Simulation summary

Calculations on the (10-1) face of X2-Sc<sub>2</sub>SiO<sub>5</sub> with r²SCAN yield a surface energy of 1.01 J/m2.
With r²SCAN, we obtain for the (101) face of Fe<sub>3</sub>Pt<sub>2</sub> (space group I4/mmm) a surface energy of 2.30 J/m2.
Calculations on the (11-20) surface of BaZn7O8 (space group P3m1) with r²SCAN yield a surface energy of 0.30 J/m2.
Calculations on the (150) face of SrNiAl<sub>4</sub> (space group Cmcm) (ISPIN = 1) with r²SCAN yield a surface energy of 1.09 J/m2.